Calculations on V2GaLiO7 (space group C2, monoclinic) with PBE+U yield a magnetic moment of 0.00 Bohr magnetons per atom.
With PBEsol, we obtain for MgBaPCl (space group P4/nmm, tetragonal) (in the BaMgAsCl lattice) a mean nearest-neighbour (NN) spacing of 2.682 Å and a ⟨d_NN⟩ (P site, 4-fold coordination) of 2.714 Å.
With r2SCAN, we obtain for Al2GaB2N5 (space group R3m, rhombohedral) (R3m site ordering, fraction of unlike pairs = 12%) a volume of 8.8 Å^3/atom.
In the lab, unstrained LiNbO3 (trigonal, R3c) shows a band gap of 4.2 eV (single crystal). With LDA, we obtain for ferroelectric LiNbO3 (space group R3c) (+1.6% uniaxial strain along [11-20]) a calculated band gap of 3.36 eV.
Calculations on Ni3PtGeSi3 (space group Pm, monoclinic) (uniaxial strain ∥ [100]: +2%, transverse dimensions constant) with PBEsol yield a density of states within about 0.2 eV of the Fermi energy of 0.287 states/eV per atom, an energy difference ΔE with respect to the unstrained lattice of 4.370 meV/atom and a σ (uniaxial, tension positive) of 5.358 GPa.
Calculations on HfTeO4 (space group Cmmm, orthorhombic) with PBEsol yield a crystal density of 7.703 g/cc, a mean nearest-neighbour (NN) spacing of 2.095 Å, an a of 6.958 Å, a cell length b of 6.992 Å, a lattice parameter c of 3.279 Å and a ⟨d_NN⟩ (Hf site, 6-fold coordination) of 2.087 Å.
Calculations on Pb2BiVO6 (space group P4/mmm) (at 2 GPa) with PBEsol (remark: not the ground state; doubtful) yield a density of states within about 0.2 eV of the Fermi energy of 0.218 states/eV per atom and a spin polarization P close to the Fermi level of 74.00 %.
With MACE-MPA-0 (machine-learned potential), we obtain for Cu12Sn3Sb (space group Pmm2) a volume of 14.5 Å^3/atom.
With BLYP, we obtain for Ni3Pd3FeMn (space group Pmmm, orthorhombic) (at p = 3 GPa) a density of states within about 0.2 eV of the Fermi energy of 0.678 states/eV per atom, a spin polarization P close to the Fermi level of -40.82 % and a largest atomic spin magnetic moment of 3.615 μB.
Calculations on ScAg4 (space group I4/m) with rSCAN yield a calculated band gap of 0.00 eV.
Calculations on PbSiSb2 (space group P3m1, trigonal) (in the PbSiBi2 lattice) with r2SCAN yield a calculated band gap of 0.00 eV.
Calculations on Si2GeN4 (space group P2_1/m, monoclinic) with WC (remark: doubtful) yield an electron effective mass of 0.50 m_e.
With LDA, we obtain for Nb5As4 (space group I4/m) (remark: doubtful: it includes the strain energy of another functional's geometry) a formation energy of -0.64 eV/atom.
Calculations on Ga2MgGeN4 (space group I-4, tetragonal) (+3% (110) biaxial strain, out-of-plane dimension fixed) with PBEsol yield a wavenumber of the lowest-lying optical phonon at the Brillouin zone centre (negative if imaginary) of 192.6 1/cm and an average electronic part of the relative permittivity of 6.026.
With PBEsol, we obtain for AlGaN2 (space group Pm, monoclinic) (+1.5% (100) biaxial strain, out-of-plane dimension fixed) an energy difference ΔE with respect to the unstrained lattice of 7.609 meV/atom and a direction-averaged in-plane stress σ_ip (positive for tension) of 8.994 GPa.
Calculations on Hf2PbSrO6 (space group P4/mmm, tetragonal) with PBEsol (remark: doubtful: it includes the strain energy of another functional's geometry) yield a formation energy of -3.05 eV/atom.